Computed values

crystal; system; functional; pre-kick H-N surface-attachment bond length [Å]; q_Bader of the kicked H (before the kick) [e]; mean Bader charge on the bonded N neighbors before the kick [e]
β-Si3N4(0001) with 6.0 Cl and 6.0 NH per nm²; recoil ejection of H from the surface, kick along the outward normal to the H atom, which has 1 H-N bond to the surface and lies 1.01 Å below the highest atom, 1.50 nm² cell at 0 K; DFT-r2SCAN; 1.01; 0.48; -2.01